First-principles data

Calculations on a (021)-oriented Sc4YO surface [Cmcm] with r2SCAN meta-GGA yield a work function of 3.0 eV. Calculations on a (001)-oriented Al4RhLa2Si2 surface [I4/mmm] with r2SCAN meta-GGA yield a work function of 2.2 eV. With r2SCAN meta-GGA, we obtain for a (110)-oriented Cu3Ti surface [P4/nmm] a work function of 4.3 eV. Calculations on a (01-12)-oriented ZnCu2 surface [P-3m1] with r2SCAN+rVV10 yield a work function of 4.6 eV. Calculations on a (111)-oriented AlNb surface [Cmmm] with r2SCAN meta-GGA yield a work function of 4.5 eV. Calculations on a (0001)-oriented Pt3Cu3S8 surface [R-3m] with r2SCAN meta-GGA yield a work function of 5.1 eV. With DFT (PBEsol), we obtain for a (102)-oriented Cr7C3 surface [Pnma] (no spin) a work function of 4.4 eV. With r2SCAN meta-GGA, we obtain for a (111)-oriented MnV6Si surface [Pm-3] a work function of 3.8 eV. With r2SCAN meta-GGA, we obtain for the (111) surface of Y2AlS [Cmcm] a work function of 3.3 eV. Calculations on the (10-11) face of sudburyite (PdSb) [P63/mmc] with r2SCAN+rVV10 yield a work function of 4.8 eV. With r2SCAN meta-GGA, we obtain for the (101) surface of Sc5GeS5 [C2/m] a work function of 3.8 eV. With r2SCAN+rVV10, we obtain for a (01-18)-oriented Ta2ZrC2 surface [R-3m] a work function of 3.6 eV. Calculations on a (111)-oriented FeYSi2 surface [P21/m] with r2SCAN meta-GGA yield a work function of 4.1 eV. Calculations on a (10-10)-oriented In3Tb10Sb3 surface [P-62m] with r2SCAN+rVV10 yield a work function of 4.1 eV. With r2SCAN meta-GGA, we obtain for a (01-18)-oriented AgPt4 surface [R-3m] a work function of 5.2 eV. Calculations on the (100) surface of AgIn [Pnma] with RPBE yield a work function of 3.9 eV. Calculations on the (021) surface of YSnGe [Cmcm] with r2SCAN meta-GGA yield a work function of 4.4 eV. With r2SCAN meta-GGA, we obtain for the (013) surface of Ti7Ta8CoC16 [P-1] (no spin) a work function of 3.8 eV. Calculations on a (211)-oriented Ru7Th4Sb6 surface [Im-3m] with r2SCAN meta-GGA yield a work function of 3.7 eV. With r2SCAN meta-GGA, we obtain for a (20-1)-oriented Nb3Nd2Si4 surface [P21/c] a work function of 3.6 eV. With r2SCAN meta-GGA, we obtain for a (113)-oriented SnPd5Sc surface [P4/mmm] a work function of 4.5 eV. Calculations on a (011)-oriented Ga6Co5Mn surface [Immm] with r2SCAN meta-GGA yield a work function of 3.9 eV. With r2SCAN meta-GGA, we obtain for a (061)-oriented Ru2SiB2 surface [Cmmm] a work function of 4.9 eV. With r2SCAN meta-GGA, we obtain for a (321)-oriented A15 AuZr3 surface a work function of 3.5 eV.